We ran r2SCAN on r2SCAN+rVV10 geometries on an N atom (in C8H27MoN4; bonded to 2 C and Mo) of reacted Mo(NMe2)4 (turned into C8H27MoN4 (with H3 from the slab, on O)) on O/TiN(111) (1 ML in bulk-continuation N sites, 1/3 of the O present as OH) (coverage = 1.08/nm2) (remark: an idealized termination; other products may be lower) and found that its Bader charge of N (ground state) is -1.15 e. When a surface N atom (bonded to 3 Si, and to Hf of the adsorbate; 2.1 Å below the adsorbate-free surface's top heavy atom) beside the adsorbed product of the step N-H* + HfCl4 → N-HfCl3* + HCl on amorphous Si3N4 with 4.3 NH2 and 4.3 NH per nm² (coverage 0.86 per nm²) is calculated with r2SCAN on r2SCAN+rVV10 geometries (remark: one small patch, and a learned potential made the glass; the surface is metastable, as it has a lower form; the product may have lower forms), the Bader charge of N (ground state) is -2.28 e and the Bader charge of N (with the core hole, counting its charge) is -1.72 e. When a ruthenium dopant on a gallium site in gallium nitride (charge +1, atom: N with 1 Ru at 1.95 Å and 3 Ga at 1.98 to 1.99 Å, 1.9 Å from the defect) is calculated with r2SCAN, the Bader charge of N (ground state) is -1.40 e and the change in the Bader charge of N (from the perfect crystal) is 0.21 e. When an N atom (in a molecule with no bond to the surface; bonded to 2 C and Zr; one of 3 alike) of intact adsorbed ZrCp(NMe2)3 on CH₃-functionalized a-SiO₂ with 4.1 Si-CH₃ sites per nm² (coverage = 0.69/nm2) is calculated with r2SCAN on r2SCAN+rVV10 geometries (remark: one small patch, and a learned potential made the glass), the Bader charge of N (ground state) is -1.29 e, the Bader charge of N (with the core hole, counting its charge) is -1.21 e and the adsorbate's gain of Bader electrons with the core hole (which overstates the charge transfer) is 0.04. We ran r2SCAN on r2SCAN+rVV10 geometries on an N atom (in C7H11HfN; bonded to 2 C and Hf, and to Zr of the surface) of the adsorbed product of the step O-H* + O-Hf(C5H5)(NMe2)2* → (O)2Hf(C5H5)(NMe2)* + HNMe2 (earlier: HfCp(NMe2)3 binds at O-H and loses NMe2 as HNMe2) on hydroxylated m-ZrO₂(1̄11) at a bridging OH coverage of 4.5 nm⁻² (coverage = 0.75/nm2) (remark: the product may have lower forms) and found that its Bader charge of N (ground state) is -1.29 e, its Bader charge of N (with the core hole, counting its charge) is -1.20 e and its adsorbate's gain of Bader electrons with the core hole (which overstates the charge transfer) is 0.22. We ran r2SCAN on nitrogen hopping between interstitial positions in iridium (space group Fm3̄m, no. 225) (at the top of the highest barrier on the 3D diffusion pathway, 3 Ir neighboring N) and found that its Bader charge of N is -0.84 e and its Bader volume of N is 6.8 Å³. We ran r2SCAN on r2SCAN+rVV10 geometries on an N atom (bonded to 2 C and Zr, and to Ga of the surface; N-C 1.47 Å, N-Zr 2.35 Å, N-surface Ga 2.16 Å) of intact adsorbed ZrCp(NMe2)3 on a-InGaZnO₄ with OH coverage of 6.9 nm⁻² (coverage = 0.86/nm2) (remark: one small patch, and a learned potential made the glass; the surface is metastable, as it has a lower form; at best metastable, as a reacted form is lower) and found that its Bader charge of N (ground state) is -1.23 e, its Bader charge of N (with the core hole, counting its charge) is -1.19 e and its adsorbate's gain of Bader electrons with the core hole (which overstates the charge transfer) is 0.22. When an N atom (in F2N; bonded to 2 F, and to Ge of the surface) of reacted NF3 (split into F2N (on Ge) and F (on Ge)) on unpassivated germanium (100) in the p(2×2) tilted-dimer structure (coverage = 0.78/nm2) is calculated with r2SCAN on r2SCAN+rVV10 geometries (remark: other products may be lower; less sure, as electrons probably drifted into a level that the hole pulls down), the Bader charge of N (with the core hole, counting its charge) is 0.05 e and the adsorbate's gain of Bader electrons with the core hole (which overstates the charge transfer) is 0.56.